Simulation summary

| Formula | Space group | Case | Theory | On-site force constant (stiffest axis, with all other atoms held) [eV/Å²] | On-site force constant (middle axis, with all other atoms held) [eV/Å²] | On-site force constant (softest axis, with all other atoms held) [eV/Å²] |
|---|---|---|---|---|---|---|
| bixbyite In2O3 | Ia-3 | F on O's site next to Si on In's site, charge +2, C1 symmetry, atom: the defect's Si, with 4 O as neighbours | r²SCAN | 36.4 | 34.4 | 26.4 |